DFT results

tetragonal LuZnSn₂ [P4/nmm] by vdW-DF2 -> average DOS within approximately ±0.2 eV of the Fermi level 0.422 states/eV per atom
orthorhombic Y₂Ni₂Sn [Immm], (010) facet, slab thickness = 11.1 Å by PBEsol -> average DOS within approximately ±0.2 eV of the Fermi level 0.735 states/eV per atom
Ni5As2 [Ibam], (010) surface, 11.2 Å film by HSE06 -> average DOS within approximately ±0.2 eV of the Fermi level 0.339 states/eV per atom
orthorhombic YNi₂Zn [Pmma], (001) facet, slab thickness = 6.5 Å by LDA -> average DOS within approximately ±0.2 eV of the Fermi level 0.626 states/eV per atom
tetragonal MoPt [P4/mmm], (101) facet, slab thickness = 4.5 Å by HSE06 (remark: doubtful) -> average DOS within approximately ±0.2 eV of the Fermi level 0.861 states/eV per atom
tetragonal Zr₂PdGa [P4/mmm], (110) facet, slab thickness = 10.7 Å by r2SCAN -> average DOS within approximately ±0.2 eV of the Fermi level 0.748 states/eV per atom
rhombohedral Sc₂SiS [R3̄m], (112̄0) facet, slab thickness = 9.2 Å by PBEsol -> average DOS within approximately ±0.2 eV of the Fermi level 0.650 states/eV per atom
trigonal Y₃PdAg₂ [P3̄m1] by HSE06 -> average DOS within approximately ±0.2 eV of the Fermi level 0.528 states/eV per atom